First-principles data

Within DFT (PBE), Cu5Ni [C2/m, no. 12] (-2.25% equibiaxial strain in (001), other strain components zero) is found to have a computed band gap of 0.00 eV.
Within PBE0, ScGe2SbTe5 [P3m1, no. 156] (uniaxial strain ∥ [11-20]: +1%, transverse dimensions constant) is found to have a computed band gap of 1.25 eV.